Simulation summary

monoclinic ordered SnTe0.25S0.75 (space group Pm, #6); r2SCAN and r2SCAN+rVV10; max. EO coefficient rij 11.7 pm/V; maximum electro-optic figure of merit n³r 637 pm/V; maximum electro-optic figure of merit n³r/ε (ε along the field) 18.7 pm/V
tetragonal ordered Cd0.5Zn0.5S (space group I-42d, #122); r²SCAN; max. EO coefficient rij 2.98 pm/V; maximum electro-optic figure of merit n³r 38.4 pm/V; maximum electro-optic figure of merit n³r/ε (ε along the field) 4.28 pm/V
CdBeSe2 (space group Pmn21); r²SCAN; max. EO coefficient rij 2.25 pm/V; maximum electro-optic figure of merit n³r 35.8 pm/V; maximum electro-optic figure of merit n³r/ε (ε along the field) 3.84 pm/V
orthorhombic Al3YCaO7 (space group Cmm2, #35); r²SCAN; max. EO coefficient rij 0.61 pm/V; maximum electro-optic figure of merit n³r 3.33 pm/V; maximum electro-optic figure of merit n³r/ε (ε along the field) 0.33 pm/V
tetragonal Au2CaF8 (space group I422, #97); r²SCAN; max. EO coefficient rij 0.73 pm/V; maximum electro-optic figure of merit n³r 3.02 pm/V; maximum electro-optic figure of merit n³r/ε (ε along the field) 0.68 pm/V
BaSr2CaSb2O (space group I4mm); r2SCAN and r2SCAN+rVV10; max. EO coefficient rij 3.26 pm/V; maximum electro-optic figure of merit n³r 63.6 pm/V; maximum electro-optic figure of merit n³r/ε (ε along the field) 4.53 pm/V
tetragonal BeCdS2 (space group I-42d, #122); r²SCAN; max. EO coefficient rij 2.11 pm/V; maximum electro-optic figure of merit n³r 27.3 pm/V; maximum electro-optic figure of merit n³r/ε (ε along the field) 3.04 pm/V
orthorhombic MgCa2P2 (space group Cmc2_1, #36); r²SCAN; max. EO coefficient rij 1.59 pm/V; maximum electro-optic figure of merit n³r 30.0 pm/V; maximum electro-optic figure of merit n³r/ε (ε along the field) 2.08 pm/V
monoclinic YKSiS4 (space group P2_1, #4); r²SCAN; max. EO coefficient rij 2.34 pm/V; maximum electro-optic figure of merit n³r 21.9 pm/V; maximum electro-optic figure of merit n³r/ε (ε along the field) 2.04 pm/V
triclinic Mo2La2O9 (space group P1, #1); r²SCAN; max. EO coefficient rij 7.41 pm/V; maximum electro-optic figure of merit n³r 72.0 pm/V; maximum electro-optic figure of merit n³r/ε (ε along the field) 2.92 pm/V
tetragonal La2GeWO8 (space group I-4, #82); r²SCAN; max. EO coefficient rij 4.66 pm/V; maximum electro-optic figure of merit n³r 39.4 pm/V; maximum electro-optic figure of merit n³r/ε (ε along the field) 2.39 pm/V
β-AlCuCl4; r2SCAN and r2SCAN+rVV10; max. EO coefficient rij 0.79 pm/V; maximum electro-optic figure of merit n³r 4.20 pm/V; maximum electro-optic figure of merit n³r/ε (ε along the field) 0.93 pm/V